DFT results

r²SCAN run on Tl at the fcc Au Σ9 (221)[1-10] symmetric tilt GB, Au-site substitution, d = 1.8 Å from the GB plane, GB area per solute 0.77 nm² (remark: this method missed its lab check) finished: ΔE_seg (bulk Au substitutional reference, negative = exothermic segregation) = -0.31 eV